{"formula": "amorphous SiO2 on amorphous InGaZnO4 (model 2)", "case": "Si atom (bonded to 3 O at 1.59 Å and 1 F at 1.64 Å; bonded to the added F; 1.7 Å into the amorphous SiO2 from the interface) at an O vacancy with added F (charge +1; 0.5 Å into the amorphous SiO2 from the interface) in a stack", "xc": "r2SCAN ΔSCF on HSE06 geometries", "remark": "atoms' shifts narrowly missed their lab check; one small model of the interface; includes a wider rearrangement of the stack; the frozen core made Si's shifts 12% too large in test molecules", "ΔBE (Si 2p, same atom, with defect minus without) [eV]": 1.03}
{"formula": "(001)-oriented BaTiO3/BaZrO3 perovskite superlattice", "case": "2 and 2 cation planes in turn, stress-free, space group Pnc2", "xc": "DFT (PBEsol)", "remark": "not checked against measurements", "lowest non-acoustic phonon frequency at the gamma point (40-atom cell, LO-TO splitting omitted) [cm⁻¹]": 65, "maximum zone-center optical frequency ω_max for the 40-atom cell excluding LO-TO splitting [cm⁻¹]": 804}
{"formula": "orthorhombic Hf0.5Zr0.5O2(100) slab supported on non-crystalline SiO2", "case": "O atom (bonded to 1 Si at 1.58 Å and 1 Hf at 2.07 Å with an angle of 97°; 4.7 Å from the defect's centre; 0.5 Å into the amorphous SiO2 from the interface) at an O vacancy (charge 0; 3.0 Å into the orthorhombic Hf0.5Zr0.5O2 from the interface) in a stack", "xc": "HSE06 ΔSCF", "remark": "atoms' shifts narrowly missed their lab check; one small model of the interface; the alloy is an ordered stand-in; includes this model's interface dipole", "O 1s binding-energy shift relative to the defect-free orthorhombic Hf0.5Zr0.5O2 mean line [eV]": -0.18}
{"formula": "silicon", "sg": "Fd-3m", "case": "(111) cleavage through a layer of substitutional As on Si sites, As in the uncleaved crystal, As areal density 7.8 nm⁻², i.e. 1 per 2D primitive cell, uncharged cell, interlayer spacing 2.36 Å at the cut", "xc": "r2SCAN meta-GGA", "remark": "the guests' form in the crystal is probably only metastable; on a k-mesh that may miss the band edges", "calculated electronic gap (incl. any defect levels) [eV]": 0.00}
{"formula": "HI* → H* + I* on I-precovered Mo(321) (6.3 I atoms/nm²)", "case": "slab cell with a surface area of 1.11 nm²", "xc": "RPBE//rev-vdW-DF2", "remark": "not checked against measurements; an adsorbed state may be short-lived", "energy change of the surface reaction, each species adsorbed on its own [eV]": -1.75}
{"formula": "TiO2(001) (anatase, hydroxylated, terminal OH at 4.7 nm⁻²)", "case": "Ga atom (in C2H6Ga; bonded to 2 C, and to 2 O of the surface) of the adsorbed product of the step O-H* + GaMe3 → O-GaMe2* + CH4, adsorbate coverage of 0.78 per nm²", "xc": "r2SCAN+rVV10", "remark": "the real surface's full reconstruction is left out; the product may have lower forms", "minimum Ga–C bond length [Å]": 1.94, "length of the longest gallium–carbon bond [Å]": 1.95, "shortest Ga–O bond length to the surface [Å]": 1.97, "longest Ga–O(surf) bond length [Å]": 2.05, "height h above the top non-H atom of the adsorbate-free slab [Å]": 1.2}
{"formula": "amorphous In-Ga-Zn oxide (In:Ga:Zn = 1:4:1)", "case": "In atom (bonded to 6 O at 2.08 to 2.39 Å), defect-free, quenched sample 8", "xc": "r2SCAN meta-GGA", "remark": "such values missed their lab check, which had only other elements; a learned potential made the glass; the sign means little, as η is near 1", "QCC C_Q for In-115 [MHz]": -182, "ηQ": 0.99}
{"formula": "hydroxylated wurtzite ZnO(0001) (5.6 bridging OH/nm²)", "case": "surface Zn atom (bonded to 3 O, and to Cl of the adsorbate; 1.4 Å below the adsorbate-free surface's top heavy atom; one of 2 alike) beside reacted HCl (split into Cl (on Zn) and H (on O)), adsorbate coverage of 0.92 per nm²", "xc": "r2SCAN ΔSCF on r2SCAN+rVV10 geometries", "remark": "its lab check passed, but had no case like this; the slab has an unscreened polarization field; the slab's own field lowers the top's lines by roughly 0.2 eV against the substrate's; other products may be lower", "Zn 2p3/2 BE shift from the substrate signal [eV]": 0.51, "initial-state component of the Zn 2p3/2 binding energy shift with respect to the substrate line [eV]": 0.45}